Ce in place of Al at the 180° domain wall on (11-20) in wurtzite AlN, the armchair inversion boundary, charge +1, one defect per 107 Å² of wall, wall moving held flat by PBEsol on r2SCAN+rVV10 geometries (remark: not checked against measurements) → activation energy for motion of an equal area of pristine domain wall 1.873 eV
H2SO4-induced splitting of the Si–N bond in a water-solvated silicon nitride cluster (Si(NHSiH3)2F-NHSiH3), associative route in 1 M pre-associated etchant with 3 extra explicit solvent waters by PBE0-D3(BJ)/SMD//B3LYP-D4 (remark: this method missed its lab check; the change with temperature is unreliable; another path, with a much lower barrier, may be taken instead; ωB97M-V's Si-N barriers are far below those from measured etch rates) → log10 of the Eyring rate constant per bond (s⁻¹) at 80 °C and 1 M preassociated etchant 7.4, log10 of the Eyring rate constant per bond (s⁻¹) at 160 °C and 1 M preassociated etchant 6.7
Ru(0001), with a quarter layer of O in hcp hollows (2×2), after adsorbing 7.9 F per nm², reaction HF(g) → F(surface) + 1/2 H2(g), 1.01 nm² cell by rev-vdW-DF2//r2SCAN+rVV10 (remark: r2SCAN+rVV10 missed its lab check) → cumulative average reaction energy up to this coverage, starting from zero -0.19 eV
low-density amorphous InGaZnO4 (5.53 g/cm³), O atom (neighbours Ga at 1.83 Å (which has 4 O), Ga at 1.87 Å (3 O), Zn at 1.90 Å (4 O); 3.48 Å from the defect) at an O vacancy (charge 0; the missing O was bonded to 3 In and 1 Ga; nearest metals In at 1.5 Å, Ga at 1.8 Å, In at 2.6 Å, In at 2.7 Å and Ga at 3.2 Å), broadening width 1 eV, energies corrected to reproduce the experimental peak in ZnO by LAK with a full core hole on r2SCAN geometries (remark: such values missed their lab check; a learned potential made the glass; includes a lasting rearrangement of the glass) → oxygen K-edge photoabsorption onset (defined by σ reaching 0.25 Mb) 532.36 eV, O K-edge XAS intensity-weighted average energy (IWAE, 528–548 eV) 538.98 eV, O K-edge XANES peak energy (peak 1 of 3) 536.0 eV, O K-edge XAS peak position (peak 2 of 3) 537.5 eV, O K-edge absorption peak energy (3rd of 3 peaks) 544.0 eV
Ru_i in amorphous Zr2Al2O7, charge state q = 0, lowest-energy site per supercell, averaged over supercells by DFT-r2SCAN (remark: this method missed its lab check; a learned potential made the glass) → distance from Ru to its nearest neighbor 2.05 Å
monoclinic HfO2 [P21/c], Ir on Hf's site, in its lowest form at each charge by DD-r2SCAN (remark: the spin is unsure; not checked against measurements) → relaxation volume of the defect with charge +1, electron chemical potential at the VBM -6.0 Å3, defect relaxation volume in charge state +1 at EF = E_CBM -4.7 Å3, change in formation energy per unit tensile biaxial strain in the (001) plane for charge state +1 with the Fermi level at the valence band maximum 96 meV/%, strain derivative of the defect formation energy under uniaxial tension along [100], charge state +1, Fermi level at the VBM 51 meV/%
ligand-dissociation step Rh(cyclo[CCHCHCHCH])(C2H4)2* ⟶ Rh(C2H4)2* + cyclo[CCHCHCHCH]* at the Rh(111) surface by harmonic transition-state theory on RPBE//rev-vdW-DF2 (remark: the saddle has no imaginary mode on a rigid slab) → log₁₀ of the forward rate constant kf (s⁻¹) at 200 °C 8.7, log₁₀ of the forward rate constant kf (s⁻¹) at 300 °C 9.5, log₁₀ of the forward rate constant kf (s⁻¹) at 400 °C 10.0, log10 of the reverse rate constant in s⁻¹ at 300 °C, per site at unit coverages 11.9
Mo(cyclo[C(CHCH3)CHCHCHCHCH])(PhEt) adsorbed on Mo(111), PhEt: ethylbenzene by rev-vdW-DF2 → shortest molybdenum-molybdenum bond from adsorbate to surface 2.57 Å, smallest bond length between C of the adsorbate and Mo of the surface 2.19 Å, smallest bond length between H of the adsorbate and Mo of the surface 2.07 Å, largest C-C bond length inside the adsorbate 1.53 Å, largest Mo-C bond length inside the adsorbate 2.52 Å
Al3Ta [I4/mmm], chemical (antisite) disorder, D0₂₂-type, degree of long-range order 0.00 on a scale from 0 (random) to 1 (ordered), no phonons, directionally averaged by LDA + Kubo-Greenwood on PBEsol geometries (remark: not checked against measurements; a cell changed shape, which a film might not allow) → electrical resistivity in the T → 0 limit 123 μΩ cm
a-InGaZnO (In:Ga:Zn = 2:1:3), In atom (with a share of the trapped electrons; neighbours O at 2.08, 2.20 and 2.32 Å; nearest metal Zn at 2.61 Å; 1.65 Å from the defect) at an O vacancy (charge 0; the missing O was bonded to 2 In and 2 Zn; nearest metals Zn at 1.6 Å, In at 1.7 Å, In at 2.4 Å, Zn at 2.4 Å and Zn at 3.7 Å) by HSE06 on r2SCAN geometries (remark: such values missed their lab check, which had only other elements; a learned potential made the glass) → ¹¹⁵In quadrupolar coupling constant C_Q -472 MHz, quadrupole asymmetry parameter η 0.28
metathesis reaction MoCl4 + BH3 → MoHCl3 + BH2Cl in the gas phase by ωB97X-D3(BJ) → ΔS_rxn at 298 K and 1 bar 26.9 J/(mol K), ΔZPE_rxn 1.2 kJ/mol
gas-phase reaction SiH2(NEt2)2 → Si(NEt2)2 + H2 by ωB97M(2)//PBE0-D3(BJ) → heat of reaction at 298 K (ΔH, negative if exothermic) 137.7 kJ/mol
a-SiC:H (42 at.% H, Si40C44H60), reaction Si-Si + H2O → Si-OH + H-Si of one molecule with one Si-Si bond, local environment of one typical 2.4 Å bond: 1 H, 1 C and 2 Si around the attacked Si, 3 C and 1 Si around the departing Si, with angles of 89°, 111° and 119° to the bond at the latter by PBE0-D3(BJ) on r2SCAN+rVV10 geometries (remark: the same calculation in r2SCAN+rVV10 missed its lab check on reaction energies; the glass is a bond-switching model) → ΔEr with respect to the isolated gas molecule and the empty glass host (exothermic if < 0) 0.19 eV
(0001) I2 stacking fault in random hcp Ru0.833Mo0.167, before any segregation by DFT-r2SCAN (remark: this method missed its lab check) → areal fault energy 539 mJ/m²
clean (-111)-oriented monoclinic ZrO2 surface, Si atom (in C3H9Si; bonded to 3 C, and to O of the surface) of reacted SiMe3Cl (split into C3H9Si (on O) and Cl (on Zr)), adsorbed at a surface density of 0.75 × 10¹⁴ per cm² by r2SCAN ΔSCF on r2SCAN+rVV10 geometries (remark: not checked against measurements; other products may be lower) → Si 2p3/2 CLS (ref.: Si bonded to 3 C and 1 Cl in gas-phase TMSCl) -1.04 eV, initial-state part of the Si 2p3/2 shift (relative to Si bonded to 3 C and Cl in gaseous SiMe3Cl) -0.03 eV, final-state (screening) part of the Si 2p3/2 shift (relative to Si bonded to 3 C and Cl in gaseous SiMe3Cl) -1.01 eV
amorphous SiO2 with 4.1 OH per 100 Å² of surface, butyl(dimethylamino)dimethylsilane adsorbed, 1.45 nm² periodic slab model by HSE06-D3(BJ)//r2SCAN+rVV10 (remark: not checked against measurements; one patch of a glass that a learned potential made; the slab has a lower form) → molecular adsorption energy, E(surface + molecule) − E(surface) − E(molecule) -1.28 eV
RhSi [P213], slip by [010] on (001), between atomic planes 1.43 Å apart by PBEsol on r2SCAN geometries (remark: not checked against measurements) → unstable stacking energy, atoms relaxed only perpendicular to the fault plane 1156 mJ/m²
free-standing Hf0.5Zr0.5O2 slab (parent phase: polar orthorhombic Pca21, orientation: (101), cation layers: 4), (1×2) slab polarized along c, alternating planes of hafnium and zirconium, 1 O²⁻ per 74 Å² cell taken from the negative face and placed on the positive face by r2SCAN+rVV10 (remark: not checked against measurements; it may have no barrier to the lower form; only metastable) → mean metal–ligand bond distance ⟨d⟩ in metal layer 1 numbered from the positive polar face 2.083 Å, mean metal–ligand bond distance ⟨d⟩ in metal layer 2 numbered from the positive polar face 2.135 Å, mean metal–ligand bond distance ⟨d⟩ in metal layer 3 numbered from the positive polar face 2.128 Å, mean metal–ligand bond distance ⟨d⟩ in metal layer 4 numbered from the positive polar face 2.060 Å
surface reaction acac(ads) + O(ads) → CH3C(O)CHC(CH2)O(ads) + OH(ads) on Cu(111), acac: acetylacetonate by rev-vdW-DF2 (remark: not checked against measurements) → reaction energy relative to isolated adsorbed species, without coadsorbate interactions -0.13 eV
splitting of surface-bound Mo(NH2)Cl2 into surface-bound Mo(NH2)Cl and one chlorine adatom on the (001) face of beta-Mo2N terminated by molybdenum and nitrogen by rev-vdW-DF2 (remark: this method puts whole depositions too far uphill; the program warned about an electronic state) → reaction energy relative to isolated adsorbed species, without coadsorbate interactions -0.22 eV
the gas-phase dissociation GaMeEt⁺ → GaEt + CH3⁺ by ωB97M-V//ωB97X-D3(BJ) (remark: not checked against measurements) → reaction energy for dissociation at 0 K 5.34 eV
the gas-phase dissociative electron attachment e⁻ + RhF2(NH2) → RhF2 + NH2⁻ by r2SCAN-D4//ωB97X-D3(BJ) (remark: not checked against measurements; a ground state's spin is unsure) → thermochemical threshold at 0 K 1.66 eV
W(110) (clean surface), MoCl5 adsorbed on a full inhibitor layer of iodoethane (bound by EtI → C2H4* + I* + ½ H2; 2.7 per nm²), in-plane cell area 1.48 nm², pressure of the gas 10 Pa by transition-state theory on optB88-vdW//r2SCAN+rVV10 (remark: not checked against measurements; it binds more strongly between the inhibitors; the adsorbed precursor is ionized, so this holds only at about one per cell; with estimated vibrations) → log10 of the equilibrium fractional coverage of the molecular (non-dissociated) precursor state at 400 °C, ignoring its reactions -2.0
gaseous Si(CH3)3(OC(CF3)(CHC(CF3)(O))), partial pressure 10 Pa in 100 Pa of N2 by unimolecular rate theory on PBE0-D3(BJ) (remark: the same calculation in ωB97M-V missed its lab check on main-group rates; faster routes may be missing) → log k upper limit (base 10, k in s⁻¹) for total one-step unimolecular decomposition at 100 °C -1.8, log k upper limit (base 10, k in s⁻¹) for total one-step unimolecular decomposition at 200 °C 2.2, log k upper limit (base 10, k in s⁻¹) for total one-step unimolecular decomposition at 300 °C 4.9, log k upper limit (base 10, k in s⁻¹) for total one-step unimolecular decomposition at 400 °C 6.5, temperature where the upper bound to the summed rate of one-step unimolecular decomposition pathways equals 0.01 s⁻¹ 95 °C
a Ge dangling bond (backed by two Ge and one Si) near the interface of SiO2 on relaxed Si0.25Ge0.75(001), 0.5 Å into the Si0.25Ge0.75 from interface 2, total charge 0, reaction: Ge• + H2 → Ge-H + H by HISS + transition-state theory with a kT/h prefactor (remark: one path at one site in one model; the released atom ends up bonded, not free; more than one step, with one saddle converged; the same calculation in HSE06 missed its lab check) → base-10 logarithm of the zero-point-corrected forward rate in s⁻¹ at 125 °C -3.0, base-10 logarithm of the zero-point-corrected forward rate in s⁻¹ at 400 °C 3.7
a-InGaZnO (In:Ga:Zn = 1:1:2), In atom (bonded to 5 O; 2.73 Å from the defect) at interstitial H (charge +1; as a hydroxyl; nearest metals Ga at 2.5 Å, Zn at 2.6 Å, Zn at 2.6 Å, Ga at 2.7 Å and In at 2.7 Å) by DFT-r2SCAN (remark: not checked against measurements; a learned potential made the glass; without the cell's charged background, about 0.2 eV higher per unit of positive charge; with the core hole its sign may differ) → initial-state In 1s core-level shift (CLS) from the mean In binding energy in the defect-free film 0.02 eV, initial-state In 1s core-level binding energy shift relative to the same atom in the defect-free structure 0.31 eV
4H-SiC, W_i, lowest-energy structure taken separately for each charge by DD-r2SCAN (remark: not checked against measurements) → lowest eigenvalue of the elastic dipole tensor in charge state 0 (positive for lattice expansion) 6.9 eV, median of the three elastic dipole tensor eigenvalues for the defect with charge 0 (positive when the crystal tends to expand) 29.6 eV, maximum eigenvalue of the elastic dipole tensor Pij for q = 0 (positive = expansive) 29.6 eV
Si substituting for Cu at the (211) twin boundary in θ-CuAl2, 2.71 solute atoms/nm² by r2SCAN + Landauer transport (remark: this method missed its lab check on pure metals' clean boundaries; may include another fault beside the boundary; may not be converged) → ΔRA relative to the clean boundary 0.096 fΩ m², areal resistance 1.01 fΩ m², mean electron reflectance 49.0 %, area-normalised Landauer conductance, G/A 0.4852 ×10¹⁵ S/m²
reactant complex of the gas-phase reaction Si(CH3)3(NHSi(CH3)3) + SiF(OH)(OSiH3)2 → Si(CH3)3(OSiF(OSiH3)2) + Si(CH3)3(NH2), singlet; second reactant: a molecular model of a silanol beside a fluoride; surface modeled: silica by ωB97X-D3(BJ) → hydrogen–nitrogen distance for the bond that the reaction forms 1.79 Å, H-N Mayer bond order (bond formed by the reaction) 0.14
amorphous Ga-Zn-O with Ga:Zn = 1:1, Ga atom (with a share of the trapped electrons; neighbours O at 1.88, 1.92 and 2.00 Å; nearest metal Ga at 2.41 Å; 2.68 Å from the defect) at interstitial H (charge -1; as a hydroxyl; nearest metals Ga at 2.4 Å, Ga at 2.5 Å, Zn at 2.5 Å, Ga at 2.7 Å and Ga at 2.9 Å) by DFT-r2SCAN (remark: not checked against measurements; a learned potential made the glass; metals trap two of the electrons, and in HSE06 such forms are almost never as stable as charge +1; includes a lasting rearrangement of the glass; without the cell's charged background, about 0.2 eV higher per unit of positive charge; with the core hole its sign may differ) → initial-state Ga 1s core-level shift (CLS) from the mean Ga binding energy in the defect-free film 0.11 eV, initial-state Ga 1s core-level binding energy shift relative to the same atom in the defect-free structure 0.32 eV
GaEt3 adsorbed on fluorinated bixbyite In2O3(111), with 10.1 F per nm², molecular adsorbate, areal density 0.56 nm⁻² by r2SCAN+rVV10 (remark: the gap nearly closes, so it's sensitive to the cell and method; one of several forms of this termination; at best metastable, as a reacted form is lower in r2SCAN+rVV10) → Bader net charge on the adsorbed molecule or its fragments 0.87 e, vacuum energy level shift on adsorption -1.61 eV, absolute value of the Hirshfeld magnetic moment on the adsorbate 1.01 Bohr magnetons
TiAlN2 [I4_1/amd], F at a vacancy trap on the Ti sublattice, F next to 2 Ti and 5 N and 1 Al, one Al atom moved from its own site to a site of Ti by r2SCAN+rVV10 on rescaled r2SCAN geometries (remark: not checked against measurements; the lone vacancy reconstructs, with one Al atom moved from its own site to a site of Ti) → vacancy trapping energy of interstitial fluorine neglecting zero-point energy (positive when trapping is favorable) 1.58 eV, Eb(F–vacancy) for interstitial F (positive = bound, incl. r²SCAN ZPE) 1.57 eV